First-principles data

We ran SCAN on a hexagonal cadmium telluride(11-20) slab (t_film = 11.5 Å) (remark: doubtful: it includes the strain energy of another functional's geometry) and found that its surface formation energy is 0.24 J/m2.
We ran r2SCAN on HfNb3O8 [R-3m, No. 166] and found that its average DOS within approximately ±0.4 eV of the Fermi level is 0.672 states/eV per atom.
We ran PBEsol on Sb substituting for Se in Sn2S3Se [Ima2] (1 in 4) and found that its a-axis lattice constant is 7.408 Å, its unit cell dimension b is 10.64 Å, its lattice parameter c is 7.283 Å, its ⟨d⟩ from the doped site to its 3 NNs is 2.983 Å and its volume change per atom is -0.158 %.
When Ag substituting for Ge in α-PbO2-type GeO2 [Pbcn] (12.5% Ag) is calculated with PBEsol, the total spin magnetic moment of the cell is 1 μB and the largest atomic spin magnetic moment is 0.359 μB.
We ran PBE on a TiCoCu2(110) slab [Pmmm, No. 47] (t_film = 4.3 Å) (remark: doubtful) and found that its mean nearest-neighbour (NN) spacing is 2.398 Å, its slab thickness d between the centres of the outermost atoms is 2.252 Å and its shortest nearest-neighbor distance is 2.303 Å.
We ran revPBE on Bi substituting for Sn (4-fold site) in spinel Sn3N4 [Fd-3m] (1 in 12) (remark: doubtful) and found that its total spin magnetic moment of the cell is 0.161 μB and its largest atomic spin magnetic moment is 0.016 μB.
We ran PBE+D3(BJ) on a neutral O interstitial in ZrSnS2Se2 [Pm] (24-atom cell) and found that its max. displacement of host atoms is 1.324 Å.
We ran PBEsol on a cubic indium nitride(110) slab (t_film = 8.8 Å) and found that its electron affinity (EA) is 4.80 eV. When InN (P63mc) is measured, the electron affinity is 5.8 eV.
When a CrZnTe2(11-20) slab [R-3m, No. 166] (t_film = 3.9 Å) is calculated with LDA (remark: not the ground state), the average DOS within approximately ±0.2 eV of the Fermi level is 0.418 states/eV per atom, the spin polarization ratio near the Fermi energy is 99.39 % and the largest atomic spin magnetic moment is 3.634 μB.
When a neutral Nb-on-Fe antisite in ZrNbFe4 [F-43m] (24-atom cell) is calculated with PBE, the average DOS within approximately ±0.4 eV of the Fermi level is 1.174 states/eV per atom, the spin polarization ratio near the Fermi energy is -10.63 % and the largest atomic spin magnetic moment is 1.679 μB.
We ran PBEsol on the (100) surface of SnSi2Ge3 [I-4m2] (6.1 Å film, hydrogen-capped) and found that its valence band maximum below the vacuum level is 4.46 eV.
We ran PBE on TaCu [R-3m, No. 166] (remark: doubtful: it includes the strain energy of another functional's geometry) and found that its E_form is 0.29 eV per atom.